Simulation summary

MgLaAgIn (No. 216) / optB86b-vdW / electronic density of states near the Fermi level (within about 0.2 eV) 0.462 states/eV per atom / ⟨vF⟩ 6.133 10⁵ m/s
Ba2Ga3Si (P-6m2), (11-20) surface, 4.3 Å film / GAM / electronic density of states near the Fermi level (within about 0.2 eV) 0.793 states/eV per atom